| Formula | Symmetry | System | Method | Remark | Result |
|---|---|---|---|---|---|
| Rh$_{2}$Ti$_{2}$Y | I4/mmm, #139 | neutral Ti-on-Rh antisite, calculated in a cell of 25 atoms | r²SCAN+SOC | - | density of states N(E) averaged over approximately E$_{F}$ ± 0.4 eV 0.904 states/eV per atom |
| BiInNi$_{2}$O$_{6}$ | R3, #146 | - | HSE | - | density of states N(E) averaged over approximately E$_{F}$ ± 0.4 eV 0.278 states/eV per atom |
| CuAu-type IrNb | - | Ni substitutional on Nb, substituted fraction x = 1/16 | GGA-PBEsol | - | density of states N(E) averaged over approximately E$_{F}$ ± 0.4 eV 0.792 states/eV per atom |
| Co$_{8}$Mn$_{4}$PbSn$_{3}$ | Pm-3m, #221 | - | GGA-PBEsol | - | density of states N(E) averaged over approximately E$_{F}$ ± 0.4 eV 0.464 states/eV per atom; spin polarization around the Fermi energy 42.77 %; max. atomic spin moment m$_{s}$ 3.191 μB; MCA energy (positive for easy-axis anisotropy) 0.000 meV/atom; uniaxial magnetocrystalline anisotropy constant K$_{u}$ (positive for easy axis) 0.000 MJ/m³; orbital magnetic moment μ$_{L}$ of the most magnetic species 0.020 μB |
| CuFe$_{4}$MnO$_{8}$ | F-43m, #216 | neutral Cu-on-Fe antisite, calculated in a cell of 28 atoms | r²SCAN | doubtful | density of states N(E) averaged over approximately E$_{F}$ ± 0.4 eV 0.421 states/eV per atom; spin polarization around the Fermi energy 77.57 %; total spin magnetic moment of the cell 41 μB; max. atomic spin moment m$_{s}$ 4.025 μB |
| Ca$_{2}$IrLa$_{2}$ | P2/m, #10 | Ag substitutional on Ir, substituted fraction x = 1/6 | optB88-vdW | - | density of states N(E) averaged over approximately E$_{F}$ ± 0.4 eV 1.033 states/eV per atom |
| Si7C4Ge3 | P1 | - | GGA-PBEsol | - | density of states N(E) averaged over approximately E$_{F}$ ± 0.4 eV 0.149 states/eV per atom |
| Ag$_{3}$MgZn$_{3}$ | P6$_{3}$/m, #176 | - | HSE | - | density of states N(E) averaged over approximately E$_{F}$ ± 0.4 eV 0.220 states/eV per atom |